Relaxed structures from a DFT study of these cases:
- a 2-atom Mg cluster on bare AlN(10-10)
- a single Mg adatom on bare AlN(10-10)
- a 3-atom Mg cluster on bare AlN(10-10)
- a 4-atom Mg cluster on bare AlN(10-10)

They can include metastable forms and reference structures, such as a clean host or a free molecule. Learned potentials proposed many of the starting structures, and made any amorphous part.

A slab (Al48Mg4N48), relaxed in r2SCAN+rVV10 with the first 48 atoms held:
100
Lattice="10.556 0 0 -4.6852 8.7729 0 0 0 27.4" pbc="T T F"
N 8.3 0.931 2
N 0.482 2.393 2
N 3.22 3.856 2
N 5.958 5.318 2
N -1.861 6.78 2
N 0.877 8.242 2
Al 1.306 0.851 2.201
Al 4.044 2.313 2.201
Al 6.782 3.775 2.201
Al -1.037 5.237 2.201
Al 1.701 6.699 2.201
Al 4.439 8.161 2.201
Al 6.656 0.716 2.763
N 3.024 0.928 2.84
Al -1.162 2.178 2.763
N 5.762 2.39 2.84
Al 1.576 3.64 2.763
N -2.057 3.853 2.84
Al 4.313 5.102 2.763
N 0.681 5.315 2.84
Al -3.505 6.564 2.763
N 3.419 6.777 2.84
Al -0.767 8.026 2.763
N -4.399 8.239 2.84
N 6.92 0.221 4.64
N -0.898 1.683 4.64
N 1.84 3.146 4.64
N 4.577 4.608 4.64
N -3.241 6.07 4.64
N -0.503 7.532 4.64
Al -0.01 0.019 4.68
Al 2.728 1.482 4.68
Al 5.466 2.944 4.68
Al -2.352 4.406 4.68
Al 0.386 5.868 4.68
Al 3.124 7.33 4.68
Al 5.277 0.003 5.512
N 1.644 0.218 5.535
Al 8.015 1.465 5.512
N 4.381 1.681 5.535
Al 0.197 2.927 5.512
N 7.119 3.143 5.535
Al 2.935 4.389 5.512
N -0.699 4.605 5.535
Al 5.672 5.852 5.512
N 2.039 6.067 5.535
Al -2.146 7.314 5.512
N 4.776 7.529 5.535
Al 1.376 0.75 7.322
N 8.287 0.951 7.32
N 0.473 2.417 7.319
Al 6.831 3.661 7.334
N 3.209 3.88 7.342
Al -0.972 5.131 7.332
N 5.942 5.332 7.311
N -1.866 6.801 7.313
Al 4.484 8.046 7.324
N 0.864 8.266 7.341
Al 4.099 2.196 7.362
Al 1.769 6.588 7.355
N -4.405 8.253 8.14
Al 6.653 0.746 8.213
Al -1.182 2.22 8.177
N 5.754 2.413 8.233
Al 1.555 3.657 8.214
N -2.071 3.877 8.194
Al 4.311 5.146 8.214
N 0.668 5.334 8.221
Al 7.037 6.581 8.179
N 3.414 6.817 8.248
Al -0.801 8.058 8.204
N 2.99 0.953 8.255
Al 5.874 8.765 9.894
N -0.888 1.674 9.967
Al -2.346 4.39 9.998
N 4.598 4.611 10.037
Al 0.421 5.853 10.05
N 7.317 6.051 9.959
N -0.511 7.515 10.032
N 6.948 0.212 10.064
Al 2.717 1.428 10.146
Al 5.462 2.914 10.076
N 1.832 3.114 10.063
Al 3.17 7.307 10.131
Al 5.219 0.107 10.683
Al 2.886 4.492 10.686
Al 8.022 1.527 10.84
Al -2.204 7.328 10.847
N 1.563 0.152 10.915
N 4.387 1.659 10.883
Al 0.15 2.955 10.867
N 7.138 3.138 10.89
N -0.699 4.597 10.851
Al 5.685 5.91 10.933
N 2.049 6.048 10.877
N 4.851 7.575 10.892
Mg 5.945 8.496 12.458
Mg 6.817 3.995 12.772
Mg -0.99 5.161 12.799
Mg -1.209 2.32 13.631

A slab (Al48Mg4N48), relaxed in r2SCAN+rVV10 with the first 48 atoms held:
100
Lattice="10.556 0 0 -4.6852 8.7729 0 0 0 27.4" pbc="T T F"
N 8.3 0.931 2
N 0.482 2.393 2
N 3.22 3.856 2
N 5.958 5.318 2
N -1.861 6.78 2
N 0.877 8.242 2
Al 1.306 0.851 2.201
Al 4.044 2.313 2.201
Al 6.782 3.775 2.201
Al -1.037 5.237 2.201
Al 1.701 6.699 2.201
Al 4.439 8.161 2.201
Al 6.656 0.716 2.763
N 3.024 0.928 2.84
Al -1.162 2.178 2.763
N 5.762 2.39 2.84
Al 1.576 3.64 2.763
N -2.057 3.853 2.84
Al 4.313 5.102 2.763
N 0.681 5.315 2.84
Al -3.505 6.564 2.763
N 3.419 6.777 2.84
Al -0.767 8.026 2.763
N -4.399 8.239 2.84
N 6.92 0.221 4.64
N -0.898 1.683 4.64
N 1.84 3.146 4.64
N 4.577 4.608 4.64
N -3.241 6.07 4.64
N -0.503 7.532 4.64
Al -0.01 0.019 4.68
Al 2.728 1.482 4.68
Al 5.466 2.944 4.68
Al -2.352 4.406 4.68
Al 0.386 5.868 4.68
Al 3.124 7.33 4.68
Al 5.277 0.003 5.512
N 1.644 0.218 5.535
Al 8.015 1.465 5.512
N 4.381 1.681 5.535
Al 0.197 2.927 5.512
N 7.119 3.143 5.535
Al 2.935 4.389 5.512
N -0.699 4.605 5.535
Al 5.672 5.852 5.512
N 2.039 6.067 5.535
Al -2.146 7.314 5.512
N 4.776 7.529 5.535
Al 1.351 0.732 7.319
N 8.282 0.952 7.345
Al 4.118 2.209 7.321
N 0.465 2.411 7.309
N 3.215 3.88 7.311
Al -0.986 5.127 7.333
N 5.949 5.347 7.343
Al 1.766 6.596 7.337
N -1.872 6.796 7.322
N 0.869 8.26 7.325
Al 6.837 3.66 7.352
Al 4.502 8.048 7.359
N 3.025 0.924 8.12
Al 6.621 0.738 8.221
Al -1.167 2.208 8.209
N 5.741 2.414 8.242
Al 1.548 3.691 8.151
N -2.067 3.877 8.221
Al 4.29 5.129 8.209
N 0.66 5.353 8.204
Al -3.505 6.612 8.22
N 3.399 6.802 8.237
Al -0.774 8.032 8.209
N -4.406 8.276 8.245
Al 2.732 1.46 9.852
N 1.848 3.122 9.899
N -0.877 1.67 10.049
Al 8.206 4.375 10.049
N 4.585 4.585 10.041
Al 0.4 5.841 10.029
N -0.497 7.514 10.035
Al 0.025 0.001 10.122
N 6.89 0.2 10.075
Al 5.471 2.912 10.111
N -3.207 6.084 10.058
Al 3.145 7.302 10.088
Al 7.959 1.568 10.683
Al 5.623 5.96 10.681
Al 0.249 2.954 10.834
Al 2.899 4.345 10.826
Al 5.188 0.077 10.91
N 1.703 0.303 10.876
N 4.284 1.686 10.851
N 7.135 3.13 10.884
N -0.672 4.549 10.851
N 2.063 5.995 10.868
N 4.789 7.512 10.883
Al -2.16 7.411 10.965
Mg 2.838 1.347 12.422
Mg -1.076 5.003 12.771
Mg 1.816 6.151 12.871
Mg -0.519 7.689 13.558

A slab (Al48Mg4N48), relaxed in r2SCAN+rVV10 with the first 48 atoms held:
100
Lattice="10.556 0 0 -4.6852 8.7729 0 0 0 27.4" pbc="T T F"
N 8.3 0.931 2
N 0.482 2.393 2
N 3.22 3.856 2
N 5.958 5.318 2
N -1.861 6.78 2
N 0.877 8.242 2
Al 1.306 0.851 2.201
Al 4.044 2.313 2.201
Al 6.782 3.775 2.201
Al -1.037 5.237 2.201
Al 1.701 6.699 2.201
Al 4.439 8.161 2.201
Al 6.656 0.716 2.763
N 3.024 0.928 2.84
Al -1.162 2.178 2.763
N 5.762 2.39 2.84
Al 1.576 3.64 2.763
N -2.057 3.853 2.84
Al 4.313 5.102 2.763
N 0.681 5.315 2.84
Al -3.505 6.564 2.763
N 3.419 6.777 2.84
Al -0.767 8.026 2.763
N -4.399 8.239 2.84
N 6.92 0.221 4.64
N -0.898 1.683 4.64
N 1.84 3.146 4.64
N 4.577 4.608 4.64
N -3.241 6.07 4.64
N -0.503 7.532 4.64
Al -0.01 0.019 4.68
Al 2.728 1.482 4.68
Al 5.466 2.944 4.68
Al -2.352 4.406 4.68
Al 0.386 5.868 4.68
Al 3.124 7.33 4.68
Al 5.277 0.003 5.512
N 1.644 0.218 5.535
Al 8.015 1.465 5.512
N 4.381 1.681 5.535
Al 0.197 2.927 5.512
N 7.119 3.143 5.535
Al 2.935 4.389 5.512
N -0.699 4.605 5.535
Al 5.672 5.852 5.512
N 2.039 6.067 5.535
Al -2.146 7.314 5.512
N 4.776 7.529 5.535
Al 1.35 0.731 7.319
N 8.282 0.953 7.344
Al 4.118 2.208 7.32
N 0.465 2.411 7.31
N 3.215 3.879 7.311
Al -0.986 5.127 7.334
N 5.949 5.346 7.344
Al 1.766 6.597 7.335
N -1.872 6.796 7.323
N 0.869 8.261 7.324
Al 6.838 3.66 7.353
Al 4.504 8.05 7.357
N 3.025 0.924 8.122
Al 6.62 0.74 8.219
Al -1.168 2.21 8.208
N 5.739 2.415 8.243
Al 1.548 3.69 8.153
N -2.068 3.879 8.224
Al 4.29 5.126 8.208
N 0.662 5.353 8.203
Al -3.504 6.611 8.22
N 3.402 6.801 8.231
Al -0.773 8.033 8.209
N -4.406 8.274 8.245
Al 2.735 1.46 9.854
N 1.848 3.123 9.904
N -0.879 1.667 10.045
N 4.582 4.584 10.044
Al 0.401 5.841 10.026
N -0.494 7.514 10.034
Al 0.023 0 10.12
N 6.892 0.199 10.069
Al 5.468 2.909 10.114
Al 8.207 4.375 10.058
N -3.207 6.085 10.064
Al 3.149 7.305 10.073
Al 7.958 1.569 10.682
Al 5.621 5.958 10.682
Al 0.245 2.948 10.835
Al 2.894 4.351 10.828
N -0.668 4.551 10.846
Al 5.195 0.074 10.918
N 1.7 0.303 10.873
N 4.284 1.681 10.858
N 7.132 3.128 10.882
N 2.067 6.002 10.864
N 4.786 7.511 10.885
Al -2.158 7.415 10.953
Mg 2.829 1.346 12.425
Mg -0.939 4.943 12.802
Mg 1.852 6.354 12.836
Mg -0.586 7.674 13.567

A slab (Al48Mg4N48), relaxed in r2SCAN+rVV10 with the first 48 atoms held:
100
Lattice="10.556 0 0 -4.6852 8.7729 0 0 0 27.4" pbc="T T F"
N 8.3 0.931 2
N 0.482 2.393 2
N 3.22 3.856 2
N 5.958 5.318 2
N -1.861 6.78 2
N 0.877 8.242 2
Al 1.306 0.851 2.201
Al 4.044 2.313 2.201
Al 6.782 3.775 2.201
Al -1.037 5.237 2.201
Al 1.701 6.699 2.201
Al 4.439 8.161 2.201
Al 6.656 0.716 2.763
N 3.024 0.928 2.84
Al -1.162 2.178 2.763
N 5.762 2.39 2.84
Al 1.576 3.64 2.763
N -2.057 3.853 2.84
Al 4.313 5.102 2.763
N 0.681 5.315 2.84
Al -3.505 6.564 2.763
N 3.419 6.777 2.84
Al -0.767 8.026 2.763
N -4.399 8.239 2.84
N 6.92 0.221 4.64
N -0.898 1.683 4.64
N 1.84 3.146 4.64
N 4.577 4.608 4.64
N -3.241 6.07 4.64
N -0.503 7.532 4.64
Al -0.01 0.019 4.68
Al 2.728 1.482 4.68
Al 5.466 2.944 4.68
Al -2.352 4.406 4.68
Al 0.386 5.868 4.68
Al 3.124 7.33 4.68
Al 5.277 0.003 5.512
N 1.644 0.218 5.535
Al 8.015 1.465 5.512
N 4.381 1.681 5.535
Al 0.197 2.927 5.512
N 7.119 3.143 5.535
Al 2.935 4.389 5.512
N -0.699 4.605 5.535
Al 5.672 5.852 5.512
N 2.039 6.067 5.535
Al -2.146 7.314 5.512
N 4.776 7.529 5.535
Al 1.359 0.729 7.329
N 8.275 0.947 7.335
Al 4.119 2.204 7.33
N 0.465 2.409 7.321
N 3.22 3.882 7.322
Al -0.988 5.129 7.335
N 5.958 5.345 7.336
Al 1.765 6.594 7.343
N -1.876 6.797 7.307
N 0.867 8.26 7.311
Al 6.838 3.656 7.361
Al 4.505 8.046 7.36
Al 1.557 3.683 8.144
Al 6.613 0.731 8.218
N 3.015 0.951 8.158
Al 9.368 2.197 8.181
N -2.062 3.876 8.237
Al 4.309 5.141 8.192
N 0.66 5.331 8.204
Al -3.498 6.612 8.217
N 3.405 6.801 8.233
Al -0.784 8.047 8.187
N -4.401 8.276 8.242
N 5.736 2.412 8.252
Al 2.753 1.445 9.938
N -0.512 7.514 9.946
N 6.892 0.203 10.048
N 9.666 1.653 10.03
N 1.856 3.131 9.971
N 4.6 4.58 10.044
Al 0.398 5.881 10.031
N -3.21 6.077 10.04
Al 5.462 2.877 10.14
Al 8.186 4.382 10.082
Al 3.139 7.319 10.112
Al -4.632 8.759 10.126
Al 0.162 3.007 10.627
Al 2.873 4.509 10.637
Al 7.939 1.559 10.679
Al 5.634 5.973 10.685
N 2.032 6.042 10.85
N 1.711 0.283 10.91
N 4.305 1.646 10.924
N 7.128 3.119 10.884
N -0.674 4.568 10.909
N 4.798 7.519 10.87
Al 0.523 8.762 10.927
Al -2.125 7.375 10.984
Mg 3.083 0.885 12.55
Mg -0.946 5.385 12.778
Mg 0.817 7.6 13.58
Mg -1.899 7.585 14.464

A slab (Al48Mg4N48), relaxed in PBEsol with the first 48 atoms held:
100
Lattice="10.556 0 0 -4.6852 8.7729 0 0 0 27.4" pbc="T T F"
N 8.3 0.931 2
N 0.482 2.393 2
N 3.22 3.856 2
N 5.958 5.318 2
N -1.861 6.78 2
N 0.877 8.242 2
Al 1.306 0.851 2.201
Al 4.044 2.313 2.201
Al 6.782 3.775 2.201
Al -1.037 5.237 2.201
Al 1.701 6.699 2.201
Al 4.439 8.161 2.201
Al 6.656 0.716 2.763
N 3.024 0.928 2.84
Al -1.162 2.178 2.763
N 5.762 2.39 2.84
Al 1.576 3.64 2.763
N -2.057 3.853 2.84
Al 4.313 5.102 2.763
N 0.681 5.315 2.84
Al -3.505 6.564 2.763
N 3.419 6.777 2.84
Al -0.767 8.026 2.763
N -4.399 8.239 2.84
N 6.92 0.221 4.64
N -0.898 1.683 4.64
N 1.84 3.146 4.64
N 4.577 4.608 4.64
N -3.241 6.07 4.64
N -0.503 7.532 4.64
Al -0.01 0.019 4.68
Al 2.728 1.482 4.68
Al 5.466 2.944 4.68
Al -2.352 4.406 4.68
Al 0.386 5.868 4.68
Al 3.124 7.33 4.68
Al 5.277 0.003 5.512
N 1.644 0.218 5.535
Al 8.015 1.465 5.512
N 4.381 1.681 5.535
Al 0.197 2.927 5.512
N 7.119 3.143 5.535
Al 2.935 4.389 5.512
N -0.699 4.605 5.535
Al 5.672 5.852 5.512
N 2.039 6.067 5.535
Al -2.146 7.314 5.512
N 4.776 7.529 5.535
Al 1.351 0.73 7.322
Al 4.123 2.207 7.328
N 0.462 2.412 7.309
N 3.222 3.884 7.312
Al -0.986 5.129 7.338
N 5.946 5.35 7.348
Al 1.767 6.596 7.349
N -1.875 6.795 7.323
N 0.868 8.261 7.33
N 8.28 0.95 7.354
Al 6.839 3.663 7.356
Al 4.5 8.042 7.373
N 3.028 0.917 8.121
Al 1.55 3.698 8.139
Al 6.621 0.729 8.24
Al -1.166 2.202 8.216
N -2.062 3.876 8.235
Al 4.288 5.131 8.231
N 0.653 5.357 8.226
Al -3.506 6.614 8.231
Al -0.773 8.023 8.222
N 5.748 2.416 8.254
N 3.392 6.804 8.268
N -4.407 8.283 8.261
Al 2.731 1.45 9.854
N 1.852 3.116 9.873
N 6.883 0.193 10.105
N -0.875 1.675 10.072
Al 5.481 2.922 10.116
Al 8.211 4.376 10.059
N 4.585 4.588 10.066
Al 0.404 5.846 10.065
N -3.201 6.089 10.063
Al 3.136 7.283 10.147
N -0.508 7.514 10.051
Al -4.656 8.772 10.14
Al 7.953 1.57 10.697
Al 5.629 5.967 10.704
N 4.287 1.707 10.844
Al 0.264 2.969 10.791
Al 5.169 0.085 10.928
N 1.695 0.333 10.918
N 7.139 3.144 10.926
Al 2.9 4.303 10.861
N -0.67 4.544 10.924
N 2.057 5.969 10.931
N 4.792 7.522 10.918
Al -2.173 7.428 11.022
Mg 2.892 1.447 12.444
Mg -1.368 5.162 12.744
Mg 1.624 5.696 12.935
Mg -0.379 7.706 13.536

A slab (Al48Mg4N48), relaxed in rev-vdW-DF2 with the first 48 atoms held:
100
Lattice="10.556 0 0 -4.6852 8.7729 0 0 0 27.4" pbc="T T F"
N 8.3 0.931 2
N 0.482 2.393 2
N 3.22 3.856 2
N 5.958 5.318 2
N -1.861 6.78 2
N 0.877 8.242 2
Al 1.306 0.851 2.201
Al 4.044 2.313 2.201
Al 6.782 3.775 2.201
Al -1.037 5.237 2.201
Al 1.701 6.699 2.201
Al 4.439 8.161 2.201
Al 6.656 0.716 2.763
N 3.024 0.928 2.84
Al -1.162 2.178 2.763
N 5.762 2.39 2.84
Al 1.576 3.64 2.763
N -2.057 3.853 2.84
Al 4.313 5.102 2.763
N 0.681 5.315 2.84
Al -3.505 6.564 2.763
N 3.419 6.777 2.84
Al -0.767 8.026 2.763
N -4.399 8.239 2.84
N 6.92 0.221 4.64
N -0.898 1.683 4.64
N 1.84 3.146 4.64
N 4.577 4.608 4.64
N -3.241 6.07 4.64
N -0.503 7.532 4.64
Al -0.01 0.019 4.68
Al 2.728 1.482 4.68
Al 5.466 2.944 4.68
Al -2.352 4.406 4.68
Al 0.386 5.868 4.68
Al 3.124 7.33 4.68
Al 5.277 0.003 5.512
N 1.644 0.218 5.535
Al 8.015 1.465 5.512
N 4.381 1.681 5.535
Al 0.197 2.927 5.512
N 7.119 3.143 5.535
Al 2.935 4.389 5.512
N -0.699 4.605 5.535
Al 5.672 5.852 5.512
N 2.039 6.067 5.535
Al -2.146 7.314 5.512
N 4.776 7.529 5.535
Al 1.351 0.729 7.328
Al 4.122 2.206 7.333
N 0.463 2.412 7.316
N 3.22 3.884 7.319
Al -0.984 5.128 7.346
N -1.875 6.795 7.328
N 0.868 8.261 7.335
N 8.281 0.949 7.357
Al 6.84 3.662 7.362
N 5.946 5.349 7.353
Al 1.767 6.595 7.356
Al 4.501 8.041 7.381
N 3.025 0.919 8.137
Al 6.624 0.73 8.248
Al -1.166 2.201 8.225
Al 1.552 3.695 8.156
Al 4.289 5.131 8.241
N 0.655 5.356 8.242
Al -3.505 6.612 8.242
Al -0.773 8.023 8.233
N 5.748 2.416 8.263
N -2.061 3.876 8.25
N 3.392 6.803 8.282
N -4.406 8.282 8.275
Al 2.731 1.449 9.877
N 1.851 3.118 9.899
N 6.888 0.192 10.117
N -0.875 1.673 10.088
Al 5.479 2.923 10.129
Al 8.212 4.376 10.083
N 4.584 4.59 10.081
Al 0.405 5.845 10.088
N -3.202 6.087 10.078
N -0.504 7.515 10.066
Al 3.135 7.281 10.168
Al -4.651 8.771 10.164
Al 7.955 1.564 10.733
Al 5.633 5.96 10.739
Al 0.255 2.971 10.811
Al 5.174 0.089 10.94
N 1.702 0.327 10.949
N 4.289 1.706 10.859
N 7.137 3.139 10.938
Al 2.903 4.308 10.891
N 4.795 7.52 10.941
N -0.672 4.549 10.96
N 2.053 5.974 10.968
Al -2.165 7.418 11.045
Mg 2.904 1.463 12.482
Mg -1.35 5.216 12.792
Mg 1.682 5.678 13.005
Mg -0.275 7.754 13.599

A slab (Al48Mg4N48), relaxed in PBEsol with the first 48 atoms held:
100
Lattice="10.556 0 0 -4.6852 8.7729 0 0 0 27.4" pbc="T T F"
N 8.3 0.931 2
N 0.482 2.393 2
N 3.22 3.856 2
N 5.958 5.318 2
N -1.861 6.78 2
N 0.877 8.242 2
Al 1.306 0.851 2.201
Al 4.044 2.313 2.201
Al 6.782 3.775 2.201
Al -1.037 5.237 2.201
Al 1.701 6.699 2.201
Al 4.439 8.161 2.201
Al 6.656 0.716 2.763
N 3.024 0.928 2.84
Al -1.162 2.178 2.763
N 5.762 2.39 2.84
Al 1.576 3.64 2.763
N -2.057 3.853 2.84
Al 4.313 5.102 2.763
N 0.681 5.315 2.84
Al -3.505 6.564 2.763
N 3.419 6.777 2.84
Al -0.767 8.026 2.763
N -4.399 8.239 2.84
N 6.92 0.221 4.64
N -0.898 1.683 4.64
N 1.84 3.146 4.64
N 4.577 4.608 4.64
N -3.241 6.07 4.64
N -0.503 7.532 4.64
Al -0.01 0.019 4.68
Al 2.728 1.482 4.68
Al 5.466 2.944 4.68
Al -2.352 4.406 4.68
Al 0.386 5.868 4.68
Al 3.124 7.33 4.68
Al 5.277 0.003 5.512
N 1.644 0.218 5.535
Al 8.015 1.465 5.512
N 4.381 1.681 5.535
Al 0.197 2.927 5.512
N 7.119 3.143 5.535
Al 2.935 4.389 5.512
N -0.699 4.605 5.535
Al 5.672 5.852 5.512
N 2.039 6.067 5.535
Al -2.146 7.314 5.512
N 4.776 7.529 5.535
Al 1.359 0.728 7.335
N 8.272 0.945 7.338
Al 4.12 2.204 7.336
N 0.464 2.409 7.325
N 3.222 3.884 7.326
Al -0.987 5.128 7.342
N 5.96 5.347 7.339
N -1.876 6.797 7.31
N 0.866 8.26 7.314
Al 6.838 3.655 7.367
Al 1.765 6.592 7.35
Al 4.505 8.044 7.367
Al 6.612 0.729 8.228
N 3.016 0.95 8.168
Al 9.367 2.196 8.19
Al 1.558 3.683 8.153
Al 4.312 5.142 8.203
N 0.66 5.333 8.223
Al -3.496 6.611 8.228
Al -0.783 8.043 8.197
N 5.736 2.413 8.268
N -2.062 3.877 8.253
N 3.403 6.803 8.251
N -4.402 8.277 8.257
Al 2.756 1.438 9.955
N 9.662 1.645 10.038
N 1.863 3.127 9.981
N -0.518 7.519 9.962
N 6.884 0.201 10.061
Al 8.187 4.383 10.1
N 4.606 4.582 10.056
Al 0.396 5.882 10.054
N -3.205 6.086 10.053
Al 3.138 7.318 10.131
Al -4.63 8.754 10.142
Al 5.463 2.876 10.156
Al 0.164 3.001 10.633
Al 2.874 4.513 10.646
Al 7.935 1.561 10.691
Al 5.638 5.978 10.701
N 1.704 0.292 10.949
N 7.126 3.127 10.922
N -0.672 4.562 10.936
N 2.028 6.048 10.895
N 4.793 7.526 10.907
Al 0.519 8.76 10.95
N 4.304 1.653 10.957
Al -2.123 7.377 11.018
Mg 3.088 0.887 12.58
Mg -0.959 5.395 12.797
Mg 0.839 7.578 13.568
Mg -1.86 7.595 14.514

A slab (Al48Mg4N48), relaxed in rev-vdW-DF2 with the first 48 atoms held:
100
Lattice="10.556 0 0 -4.6852 8.7729 0 0 0 27.4" pbc="T T F"
N 8.3 0.931 2
N 0.482 2.393 2
N 3.22 3.856 2
N 5.958 5.318 2
N -1.861 6.78 2
N 0.877 8.242 2
Al 1.306 0.851 2.201
Al 4.044 2.313 2.201
Al 6.782 3.775 2.201
Al -1.037 5.237 2.201
Al 1.701 6.699 2.201
Al 4.439 8.161 2.201
Al 6.656 0.716 2.763
N 3.024 0.928 2.84
Al -1.162 2.178 2.763
N 5.762 2.39 2.84
Al 1.576 3.64 2.763
N -2.057 3.853 2.84
Al 4.313 5.102 2.763
N 0.681 5.315 2.84
Al -3.505 6.564 2.763
N 3.419 6.777 2.84
Al -0.767 8.026 2.763
N -4.399 8.239 2.84
N 6.92 0.221 4.64
N -0.898 1.683 4.64
N 1.84 3.146 4.64
N 4.577 4.608 4.64
N -3.241 6.07 4.64
N -0.503 7.532 4.64
Al -0.01 0.019 4.68
Al 2.728 1.482 4.68
Al 5.466 2.944 4.68
Al -2.352 4.406 4.68
Al 0.386 5.868 4.68
Al 3.124 7.33 4.68
Al 5.277 0.003 5.512
N 1.644 0.218 5.535
Al 8.015 1.465 5.512
N 4.381 1.681 5.535
Al 0.197 2.927 5.512
N 7.119 3.143 5.535
Al 2.935 4.389 5.512
N -0.699 4.605 5.535
Al 5.672 5.852 5.512
N 2.039 6.067 5.535
Al -2.146 7.314 5.512
N 4.776 7.529 5.535
Al 1.351 0.729 7.329
Al 4.122 2.205 7.333
N 0.463 2.413 7.317
N 3.221 3.883 7.318
Al -0.984 5.128 7.347
N -1.875 6.795 7.33
N 0.868 8.261 7.335
N 8.28 0.949 7.356
Al 6.84 3.664 7.362
N 5.946 5.35 7.353
Al 1.766 6.595 7.357
Al 4.502 8.041 7.38
N 3.024 0.919 8.139
Al 6.623 0.73 8.247
Al -1.169 2.201 8.222
Al 1.554 3.695 8.157
Al 4.289 5.131 8.241
N 0.655 5.355 8.243
Al -3.505 6.612 8.244
Al -0.774 8.023 8.233
N 5.748 2.416 8.261
N -2.062 3.878 8.252
N 3.393 6.804 8.279
N -4.406 8.282 8.275
Al 2.729 1.448 9.88
N 1.852 3.119 9.902
N 6.888 0.192 10.115
N -0.879 1.669 10.082
Al 5.479 2.924 10.126
Al 8.211 4.378 10.087
N 4.584 4.59 10.077
Al 0.408 5.845 10.092
N -3.202 6.09 10.084
N -0.505 7.513 10.068
Al 3.135 7.28 10.164
Al -4.652 8.769 10.164
Al 7.953 1.564 10.731
Al 5.63 5.96 10.738
Al 0.249 2.967 10.79
Al 5.175 0.087 10.94
N 4.292 1.705 10.855
N 7.135 3.138 10.937
Al 2.906 4.307 10.9
N 4.792 7.519 10.942
N 1.699 0.331 10.952
N -0.67 4.544 10.96
N 2.056 5.975 10.967
Al -2.165 7.425 11.049
Mg 2.936 1.505 12.494
Mg -1.313 5.196 12.807
Mg 1.728 5.722 13.016
Mg -0.287 7.754 13.598
